DFT results

## monoclinic hafnium(IV) oxide, complex formed by substitutional C on the O site and substitutional C on the O site, charge -1, spin 1/2, on the O site with 4 Hf at a mean 2.20 Å and the O site with 3 Hf at a mean 2.08 Å, about C1 symmetry, nucleus: Hf with 6 O at 2.07 to 2.27 Å and 1 C at 2.35 Å, 3.7 Å from the atom with the most spin
HSE results
remark: hardly checked against measurements for such a metal; the orbital term is left out, and may be large; the isotropic part lacks core polarization
¹⁷⁷Hf HFC principal value A_ii (lowest in magnitude): 16.0 MHz
¹⁷⁷Hf principal hyperfine coupling constant (middle by magnitude): 17.4 MHz
¹⁷⁷Hf A-tensor eigenvalue of largest magnitude: 29.3 MHz